K3NaS2O8 [P-3m1] / DFT-PBEsol / average electron effective mass 0.51 mₑ
Hf₂Zr₃S₇Se₃ [P3m1, #156] / rev-vdW-DF2 / average electron effective mass 0.62 mₑ
CaAl2HfO6 [P4/mmm], at 6 GPa / mBJ / average electron effective mass 0.71 mₑ
B4P2AsSb [R3m] / DFT-PBE / average electron effective mass 0.31 mₑ
Pb₂SiSe₄ [P2₁/c, #14], under biaxial strain of +1.5% in the (001) plane / DFT (r2SCAN) / average electron effective mass 0.43 mₑ
NaZnHCl₂ [Pmmm, #47] / DFT-PBE (remark: doubtful) / average electron effective mass 0.79 mₑ
cubic BN / WC / average electron effective mass 0.38 mₑ
Cd₃Zn₂S₃Se₂ [R3m, #160], -4.5% uniaxial deformation along [11̄00] / DFT-PBEsol / average electron effective mass 0.10 mₑ
Ga4TeSe2S [P3m1] / DFT (LDA) / average electron effective mass 0.10 mₑ
WMoSe₂Te₂ [P6̄m2, #187], +0.75% uniaxial deformation along [11̄00] / PBE+rVV10L / average electron effective mass 0.47 mₑ
tetragonal SrSnO3 [I4/mcm], -1.5% biaxial strain in the (100) plane / DFT-PBEsol / average electron effective mass 0.30 mₑ
HfZr₂O₆ [C2, #5], -1.2% uniaxial deformation along [100] / r2SCAN+rVV10 / average electron effective mass 0.62 mₑ
GaAl₂BN₄ [Pmm2, #25] / PBE+D3(BJ) / average electron effective mass 0.33 mₑ
GeTiO₃, nanosheet / DFT-PBEsol / average electron effective mass 3.14 mₑ
GaBP2 [P-4m2] / PW91 / average electron effective mass 0.26 mₑ
CdZnTe₂ [R3m, #160] / DFT (LDA) / average electron effective mass 0.07 mₑ